Calculated properties

Compound, Symmetry, Case, Method, Remark, Result
a-InGaZnO4 obtained at a quenching rate of 270 K ps⁻¹, -, "Zn atom (neighbours O at 1.88, 1.95, 2.02 and 2.17 Å; nearest metal Ga at 2.83 Å), defect-free, quenched sample 1", HSE06 ΔSCF on r²SCAN geometries, not checked against measurements; a learned potential made the glass, zinc 2p core-level binding energy minus its mean value in the film without defects 0.15 eV
amorphous In-Ga-Zn oxide (In:Ga:Zn = 2:1:2), -, "Zn atom (neighbours O at 1.90, 1.97, 2.03 and 2.07 Å; nearest metal In at 3.02 Å), defect-free, quenched sample 4", r²SCAN ΔSCF, not checked against measurements; a learned potential made the glass, zinc 2p core-level binding energy minus its mean value in the film without defects 0.03 eV
amorphous In-Ga-Zn-O (In:Ga:Zn = 4:2:3), -, "Zn atom (neighbours O at 1.89, 1.96, 1.99 and 2.03 Å; nearest metal Zn at 2.94 Å), defect-free, quenched sample 6", LAK ΔSCF on r²SCAN geometries, not checked against measurements; a learned potential made the glass, zinc 2p core-level binding energy minus its mean value in the film without defects -0.30 eV
amorphous In-Ga-Zn-O (In:Ga:Zn = 2:1:1), -, "Zn atom (neighbours O at 1.92 and 1.93 Å; H at 1.64 and 1.65 Å; nearest metal In at 2.85 Å; 1.54 Å from the defect) at an O vacancy holding two H (charge 0; as two H on metals; the missing O was bonded to 1 In, 1 Ga and 1 Zn; nearest metals Zn at 1.5 Å, Ga at 2.0 Å, In at 2.2 Å, Ga at 2.8 Å and Zn at 3.7 Å)", r²SCAN ΔSCF, not checked against measurements; a learned potential made the glass, zinc 2p core-level binding energy minus its mean value in the film without defects 0.38 eV
wurtzite ZnO, P63mc, "N on O's site next to a vacancy of O, charge +1, atom: Zn with 1 N at 1.86 Å and 2 O at 1.93 Å, 1.9 Å from the defect", PBEsol ΔSCF on r²SCAN geometries, "such values missed their lab check, which had only other elements", Zn 2p XPS chemical shift relative to the defect-free host 0.59 eV
amorphous In-Ga-Zn oxide (In:Ga:Zn = 1:1:2), -, "Zn atom (neighbours O at 1.90, 2.03 and 2.03 Å; H at 1.68 Å; nearest metal In at 2.84 Å; 1.68 Å from the defect) at interstitial H (charge -1; as H on metal; nearest metals Zn at 1.7 Å, In at 2.0 Å, Zn at 2.5 Å, Ga at 3.1 Å and Zn at 3.1 Å)", HSE06 ΔSCF on r²SCAN geometries, "not checked against measurements; a learned potential made the glass; usually not the lowest form at this charge; without the cell's charged background, about 0.2 eV higher per unit of positive charge", zinc 2p core-level binding energy minus its mean value in the film without defects -0.15 eV
amorphous In-Zn oxide (In:Zn = 1:3), -, "Zn atom (neighbours O at 1.87, 1.97, 2.07 and 2.20 Å; nearest metal Zn at 2.70 Å; 2.6 Å from the defect) at an O vacancy (charge +2; the missing O was bonded to 1 In and 3 Zn; nearest metals Zn at 1.7 Å, In at 2.0 Å, Zn at 2.6 Å, Zn at 3.1 Å and Zn at 3.2 Å)", LAK ΔSCF on r²SCAN geometries, "not checked against measurements; a learned potential made the glass; without the cell's charged background, about 0.2 eV higher per unit of positive charge", zinc 2p core-level binding energy minus its mean value in the film without defects 0.54 eV
amorphous In-Zn mixed oxide with a molar In-to-Zn ratio of 1:2, -, "Zn atom (neighbours O at 1.88, 2.00 and 2.01 Å; H at 1.65 Å; nearest metal Zn at 2.70 Å; 1.65 Å from the defect) at interstitial H (charge -1; as H on metal; nearest metals Zn at 1.6 Å, In at 1.9 Å, Zn at 2.7 Å, Zn at 2.8 Å and Zn at 2.8 Å)", LAK ΔSCF on r²SCAN geometries, "not checked against measurements; a learned potential made the glass; the structure isn't a minimum in HSE06; usually not the lowest form at this charge; without the cell's charged background, about 0.2 eV higher per unit of positive charge", zinc 2p core-level binding energy minus its mean value in the film without defects 0.22 eV